DFT results

MN15-L gives cubic RhPt3 (#221) a density of states within about 0.4 eV of the Fermi energy of 1.502 states/eV per atom.

SCAN+rVV10 predicts that a neutral Mo vacancy (site 1 of 2) in Mo2Ir5Pt (Amm2) (32-atom cell) has a density of states within about 0.4 eV of the Fermi energy of 0.585 states/eV per atom.

vdW-DF2 gives a neutral Fe-on-Cu antisite defect in monoclinic Sc8FeCu2 (#12) (33-atom supercell, referenced to the pure elements) (remark: doubtful: it includes the strain energy of another functional's geometry) a formation energy E_f of 0.18 eV.

MS-PBEl gives a neutral vacancy on the Rh sublattice (4-fold site) in tetragonal Rh5NiS8 (#119) (28-atom supercell) a density of states within about 0.4 eV of the Fermi energy of 0.635 states/eV per atom.

HSE06 gives the (110) surface of LiBi3O4At2 (Amm2) (5.9 Å film) a calculated electronic band gap of 2.16 eV.

HSE06 gives Lu substituting for Y in 3R delafossite YCuO2 (substitution level 1/7) a calculated width of the largest electronic gap close to E_F of 3.967 eV and a calculated occupied-unoccupied gap of 3.967 eV. Experiment gives undoped YCuO2 (phase not stated) an optical gap of 3.5 eV.

optB86b-vdW gives Ga substituting for Mn in Heusler MnCo2Ge (substitution level 1/8) (remark: doubtful: it includes the strain energy of another functional's geometry) a substitution energy E_sub of 0.20 eV.

PBEsol predicts that Zr substituting for Hf (site 1 of 2) in CaHf3N4 (P63/mmc) (16.7% Zr) has a density of states within about 0.4 eV of the Fermi energy of 0.230 states/eV per atom.

optB86b-vdW gives the cubic IrSn2(311) surface (#225) (9.6 Å thick layer) a workfunction of 4.73 eV.

r2SCAN gives the orthorhombic Y7Pd2Se2(010) surface (#44) (15.2 Å thick layer) a workfunction of 3.60 eV.

PBEsol predicts that neutral B in an interstitial position in tetragonal MgLa2CBi (#123) (40-atom supercell) has a density of states within about 0.4 eV of the Fermi energy of 0.466 states/eV per atom.

PBEsol predicts that a slab model of the (001) surface of RbAgS3 (thickness: approx. 10 Å, indexing: ordered cell, substitution: Se for outermost S) has a valence band maximum below the vacuum level of 4.68 eV.